First-principles data

CuAu-I ordered In0.5Ga0.5As, hydrogen-sulfur pair (H_i–S_As), In and Ga in alternate (001) planes (the real alloy is mostly random), charge 0, atom: S with 1 Ga at 2.36 Å and 2 In at 2.57 Å, part of the defect
functional: HSE06 ΔSCF on r2SCAN geometries
remark: such values missed their lab check, which had only other elements; one k-point can split like atoms by about 0.3 eV
S 2p core-level shift with respect to S_As in the +1 charge state: -0.72 eV

bare Ta(110), C atom (in C5H5; bonded to H and 2 C, and to 2 Ta of the surface; one of 4 alike) of the adsorbed product of the step RuCp2 → Ru(C5H5)* + C5H5*, coverage 0.81 per nm²
functional: RPBE ΔSCF on r2SCAN+rVV10 geometries
remark: its lab check passed, but had no case like this; the product may have lower forms
C 1s binding energy (referenced to the Fermi level, calibrated to one measured line): 284.13 eV